First-principles data

Task: estimate the r²SCAN result for SrRuO₄ (#141).
Answer: magnetic moment 0.00 μB/atom

Task: estimate the r²SCAN result for Ag₃(O₂)F₂ (#12).
Answer: magnetic moment 0.14 μB/atom

Q: What does r²SCAN give for WNi₈Ir₂ (#2)?
A: The magnetic moment is 0.16 μB/atom.

Q: What does r²SCAN+U give for BiNi₂InO₆ (#146)?
A: The magnetic moment is 0.00 μB/atom.

Task: estimate the r²SCAN result for Cr₃AlB₄ (#47).
Answer: magnetic moment 0.00 μB/atom

Q: What does r²SCAN give for LaYMg (#107)?
A: The magnetic moment is 0.24 μB/atom.

Task: estimate the r²SCAN+U result for Sr₂BiFeO₅ (#36).
Answer: magnetic moment 0.00 μB/atom

Task: estimate the r²SCAN result for Co₂Rh₄Ir₅ (#12).
Answer: magnetic moment 0.00 μB/atom

Task: estimate the r²SCAN+rVV10 result for TiBiH (P4/nmm).
Answer: magnetic moment 0.04 μB/atom

Q: What does r²SCAN give for Ti₂FeGe₂ (#127)?
A: The magnetic moment is 0.00 μB/atom.

Q: What does r²SCAN+U+rVV10 give for CuPtCl₄ (#15)?
A: The magnetic moment is 0.00 μB/atom.

Task: estimate the r²SCAN result for AgCuO₂ (#47).
Answer: magnetic moment 0.04 μB/atom

Q: What does r²SCAN give for Ni₆AuZnN₂ (#225)?
A: The magnetic moment is 0.05 μB/atom.

Q: What does r²SCAN give for UOs2 (Fd-3m)?
A: The magnetic moment is 0.67 μB/atom.

Q: What does r²SCAN+U give for AgCrP2O7 (P21/c)?
A: The magnetic moment is 0.00 μB/atom.

Task: estimate the r²SCAN result for V₂Ru₃Ir (#10).
Answer: magnetic moment 0.00 μB/atom